Simulation summary

rev-vdW-DF2 run on a bilayer of H-MoSTe (S-Mo-Te from the bottom) on MoSe2 sliding from AbA BaB to AbA CbC stacking, sites lettered from the bottom, anions in capitals, strained to a common lattice (remark: not checked against measurements) finished: unit cell length a = 3.317 Å, change in the electrostatic potential step (top vacuum minus bottom vacuum) = -51.1 mV, 2D ferroelectric polarization (half the magnitude of the out-of-plane dipole change per area on switching) = 0.226 pC/m
transition-state theory on r2SCAN+rVV10 run on methylated amorphous SiO2 (a model of SiOCH), with 2.8 Si-CH3 and 1.4 OH per nm², carrying the product of O-H* + Ru(EtCp)2 → O-Ru(EtCp)* + EtCpH, H2 adsorbed, lateral cell area 1.45 nm², under 10 Pa of gas (remark: not checked against measurements; one patch of a glass that a learned potential made; the precursor's own reaction is doubtful; the slab may have a lower form) finished: log10 of the equilibrium fractional coverage of the molecular (non-dissociated) precursor state at 250 °C, ignoring its reactions = -5.9
a collision-limit estimate on PBE0-D3(BJ) run on gas-phase reaction Ir(thd)(chd) → Ir(chd) + thd, chd: 1,3-cyclohexadiene, thd: 2,2,6,6-tetramethyl-3,5-heptanedionato (remark: not checked against measurements) finished: upper-bound log10 k(p→∞) at 200 °C, with k in s⁻¹ = -33.3, upper-bound log10 k(p→∞) at 300 °C, with k in s⁻¹ = -23.6, upper-bound log10 k(p→∞) at 400 °C, with k in s⁻¹ = -16.8
DFT (r2SCAN) run on amorphous 2:2:1 indium-gallium-zinc oxide, Ga atom (bonded to 4 O at 1.81 to 1.88 Å) (the lower in coupling of 2 such), pristine, quenched model 6 (remark: such values missed their lab check; a learned potential made the glass) finished: ⁷¹Ga quadrupole coupling constant (C_Q) = -16.7 MHz, asymmetry ηQ of the quadrupole coupling tensor = 0.48
DFT (r2SCAN) run on bcc Mo bicrystal containing interstitial S at an asymmetric Σ75 boundary, (3 -4 0)∥(2 -11 10), misoriented by 52.2°, MLFF-screened site, rank 13 out of 93 counting from the most stable, areal solute concentration 0.67 atoms/nm² (remark: not checked against measurements) finished: ΔE_seg (reference: solute at its most stable site in bulk Mo, negative = favourable) = -2.04 eV
TASK on r2SCAN geometries run on InGaZnO4 (space group R3m) doped with 3.1×10²¹ cm⁻³ Sn on 25% of the Ga sites, host crystal with unmixed Ga and Zn layers at its undoped r2SCAN lattice constants, regularly spaced neutral dopants, without spin-orbit effects (remark: the same calculation in HSE06 missed its lab check) finished: electron optical effective mass = 0.692 m_e, bare free-carrier plasmon energy = 2.47 eV
r2SCAN with HSE06 band edges run on cubic O3SrTi, chlorine interstitial defect (remark: a lower state may be missing; the guest may have taken a host atom's site) finished: ZPL energy for electron capture by the 0 charge state = 1.76 eV, Franck-Condon shift dFC for capture of an electron by a center of charge 0 = 1.50 eV, mean energy of the phonons coupled to electron capture by a center of charge 0 = 74 meV, lower-bound Huang-Rhys factor for capture of an electron by the defect with charge 0 = 20.2, classical barrier for nonradiative electron capture in the 0 charge state = 0.01 eV
harmonic transition-state theory on rev-vdW-DF2 run on the reaction AlH2(Cp)* → AlH(Cp)* + H* on Al-terminated θ-CuAl2(001) (remark: this method missed its lab check on barriers; the saddle is mainly another motion than the bond's breaking) finished: log10 of the forward rate constant in s⁻¹ at 200 °C = 7.5, log10 of the forward rate constant in s⁻¹ at 300 °C = 8.5, log10 of the forward rate constant in s⁻¹ at 400 °C = 9.3, log10(k_rev/s⁻¹) at 300 °C, per site at unit coverages = 9.5, log10 of the reaction probability per incident gas molecule at 300 °C = 0.0
HSE06 on r2SCAN geometries run on glassy InGaZnO4, O atom (bonded to 1 In, 2 Ga and 1 Zn; to 2 Ga and 1 Zn without the defect; 3.10 Å from the defect) at an O vacancy holding one H (charge -1; as H on metal; the missing O was bonded to 1 In and 2 Ga; nearest metals Ga at 1.5 Å, Zn at 1.6 Å, Zn at 2.3 Å, Ga at 2.5 Å and Ga at 3.0 Å) (remark: such values missed their lab check; a learned potential made the glass; metals trap two of the electrons, and in HSE06 such forms are almost never as stable as charge +1) finished: ¹⁷O quadrupolar coupling constant C_Q = 3.43 MHz
r2SCAN+rVV10 on r2SCAN geometries run on rubidium interstitial in amorphous InGaZnO4, q = +1, mean over supercells (remark: not checked against measurements; a learned potential made the glass; a lower path may be missing) finished: Em (10 Å, from lowest-energy site) = 3.72 eV
rev-vdW-DF2 run on gaseous Zn2(C9H18NO)2(Et)2 (C9H18NO has SMILES CC1(C)CCCC(C)(C)N1[O-]), from the crystal with space group C2/c, 2 formula units per primitive cell finished: permanent dipole moment = 0.00 D, ⟨Zn–O⟩ = 1.976 Å, ⟨Zn–C⟩ = 1.950 Å
DFT (r2SCAN) run on amorphous In-Zn-O with In:Zn = 1:2, O atom (bonded to 4 Zn; 2.90 Å from the defect) at interstitial H (charge +1; as a hydroxyl; nearest metals Zn at 2.4 Å, Zn at 2.6 Å, Zn at 2.6 Å, In at 2.7 Å and Zn at 2.8 Å) (remark: such values missed their lab check; a learned potential made the glass) finished: ¹⁷O quadrupolar coupling constant C_Q = 2.36 MHz, asymmetry ηQ of the quadrupole coupling tensor = 0.31